fluorinated monoclinic HfO2(-111) surface (18.3 F/nm²), surface F atom (bonded to 2 Hf; 3.1 Å below the adsorbate-free surface's top heavy atom) beside intact adsorbed MgCp2, at a coverage of 0.76/nm²
functional: r2SCAN+rVV10
remark: the surface is metastable, as it has a lower form; partly dissociated, with a bond stretched by over 18%; a bond of the surface opens
shortest bond length F-Hf: 2.05 Å
longest bond length F-Hf: 2.07 Å